DFT results

crystal  space group  functional  mean Bader effective charge QB of Mg [e]  mean Bader effective charge QB of Pd [e]  mean Bader effective charge QB of Sn [e]
Mg3Pd3Sn  Cmmm  r²SCAN  1.55  -1.53  -0.05